Computed values

Calculations on ReCoB (Pnma, no. 62) (wavelength: 450, thickness: 10) with PBEsol yield a least plasma energy over polarisations of 2.16 eV, a reflectance at 450 nm of 56 %, a plasmonic quality −ε1/ε2 at 450 nm of 0.05, a lightness L* of 83, a redness a* of 1 and a yellowness b* of 6.
Calculations on KSrNi2N2 (Pmmm, no. 47) (wavelength: 633, thickness: 10) with r2SCAN+rVV10 yield a least plasma energy over polarisations of 0.79 eV, a width of the clear window above the lowest plasmon of 0.10 eV, a reflectance at 633 nm of 42 %, a plasmonic quality −ε1/ε2 at 633 nm of 0.47, a lightness L* of 70 and a redness a* of 0.00.
With PBEsol, we obtain for Sr2Pd2GeP (P-6m2, no. 187) (wavelength: 633, thickness: 10) a least plasma energy over polarisations of 0.59 eV, a width of the clear window above the lowest plasmon of 0.00 eV, a reflectance at 633 nm of 62 %, a plasmonic quality −ε1/ε2 at 633 nm of 0.62, a lightness L* of 80 and a redness a* of -1.
Calculations on AcTeS (I4/mmm, no. 139) with r2SCAN yield a least plasma energy over polarisations of 1.24 eV, a share of sunlight that a flat surface absorbs of 43 %, a transmittance of daylight through a film 200 nm thick of 17 % and a ratio of the second-greatest to the greatest of the three principal plasma energies of 1.